First-principles data

| Crystal | Symmetry | Theory | Plasma energy [eV] | Fermi-surface rms average of v_F [×10⁵ m/s] | Product of electrical resistivity ρ and carrier mean free path λ [×10⁻¹⁶ Ω m²] | Minimum plasma energy ħω_p [eV] | Plasma frequency along the direction where it is highest [eV] | Product of bulk resistivity and mean free path (ρ_0λ) along the optimal axis [×10⁻¹⁶ Ω m²] |
|---|---|---|---|---|---|---|---|---|
| Sc6Pd5Bi | Immm, orthorhombic | r2SCAN | 3.78 | 4.51 | 16.5 | 3.39 | 4.41 | 12.7 |
| Hf3N2 | P-3m1, trigonal | r2SCAN | 3.55 | 3.60 | 15.0 | 3.38 | 3.63 | 14.5 |